First-principles data

Q: What does RPBE on r2SCAN+rVV10 geometries give for one Cs atom on free-standing monolayer graphene with a pore from four removed atoms (one C and its three nearest neighbours) edged by 6 atoms each bearing one H (remark: not checked against measurements)?
A: The penetration barrier through the sheet from the landing site is 3.07 eV.

Task: estimate the r2SCAN-D4//ωB97X-D3(BJ) result for dissociative electron attachment to gas-phase AlH2(vinyl) yielding C2H3⁻ and neutral AlH2 (remark: not checked against measurements).
Answer: thermochemical reaction threshold ΔE(0 K) 3.13 eV

Task: estimate the HISS result for Cl_i defect in amorphous In-Ga-Zn oxide, cation ratio In:Ga:Zn = 1:3:6 (at a site where it rests at charge -1 as a chloride ion, with Cl bonded to Zn at 2.53 Å, Ga at 2.58 Å, Zn at 2.71 Å, Zn at 2.77 Å, In at 2.84 Å, Fermi level at the conduction band minimum, against ½Cl2) (remark: a learned potential made the glass; not checked against measurements; one site in one model).
Answer: E_form, charge state -1 -1.54 eV

Q: What does ωB97M-V//ωB97X-D3(BJ) give for the gas-phase dissociation Al(nPr)Cl2⁺ → AlCl2⁺ + nPr (remark: not checked against measurements)?
A: The ΔE of dissociation at 0 K is 1.85 eV.

Task: estimate the r2SCAN+rVV10 result for an anatase TiO2 supercell of 8 formula units with 2 La substituting for Ti and 2 Cl for O (lowest arrangement found, stress-free, space group P-1) (remark: not checked against measurements; the anatase cell is probably only metastable; the anatase cell is partly reconstructed).
Answer: smallest lattice constant 3.893 Å, median cell edge length 3.936 Å, max(a, b, c) 11.119 Å, volume per f.u. 41.47 Å^3 and maximum displacement from an ideal lattice site 1.31 Å

Task: estimate the DFT-r2SCAN result for a Ga atom (with a share of the trapped electrons; neighbours O at 1.85, 1.85 and 1.87 Å; nearest metal In at 2.56 Å; 2.82 Å from the defect) at interstitial H (charge -1; as a hydroxyl; nearest metals Ga at 2.5 Å, In at 2.7 Å, Ga at 2.8 Å, In at 3.0 Å and Zn at 3.1 Å) in amorphous phase of In-Ga-Zn-O with 1:1:2 cation stoichiometry (remark: not checked against measurements; a learned potential made the glass; the structure isn't a minimum in HSE06; metals trap two of the electrons, and in HSE06 such forms are almost never as stable as charge +1; includes a lasting rearrangement of the glass; without the cell's charged background, about 0.2 eV higher per unit of positive charge; with the core hole its sign may differ).
Answer: initial-state contribution to the Ga 1s binding energy shift from the average over Ga atoms in the defect-free film 0.05 eV and initial-state chemical shift of the Ga 1s XPS binding energy from the same atom's defect-free value 0.39 eV

Q: What does PBE0-D3(BJ) on r2SCAN+rVV10 geometries give for one H2 molecule in Si30C10O55H30 supercell representing OSG (SiCOH) with 1 terminal methyl per 3 Si (at one cell's lowest site, centred 2.37 Å from the nearest atom of the undisturbed glass, closest contact H to H 2.55 Å) (remark: not checked against measurements; the glass is a bond-switching model)?
A: The gas insertion energy E_ins (w.r.t. the free gas, negative for binding) is -0.13 eV.

Task: estimate the r2SCAN-D4//ωB97X-D3(BJ) result for the gas-phase abstraction Rh(C2H4)2(acac) + CH3 → Rh(CH3C(O)CHC(CH2)O)(C2H4)2 + CH4 (acac: acetylacetonate) (remark: the same calculation in ωB97M-V missed its lab check on transition metals' reaction enthalpies).
Answer: reaction enthalpy ΔH_r (298 K) -48.5 kJ/mol